First-principles data

Crystal  Space group  Case  Functional  Remark  Result
NbCrO4  Cmmm, orthorhombic  -  PBE  -  density 5.257 g/cm³; mean distance to the nearest neighbour 1.993 Å; lattice constant a 6.514 Å; lattice constant b 6.630 Å; lattice constant c 3.056 Å; mean distance from the Cr site to its 6 nearest neighbours 1.994 Å
Al4As3P  P-43m  -  PBE  -  energy of formation -0.52 eV per atom
GeSb2SeTe3  R3m, rhombohedral  (0001) biaxial strain, ε = -0.8%  PBE  doubtful  density of states within about 0.2 eV of the Fermi level 0.243 states/eV per atom
Ga2AsBr  R3m  +1% biaxial strain in the (0001) plane  rev-vdW-DF2  -  calculated smallest direct gap 1.125 eV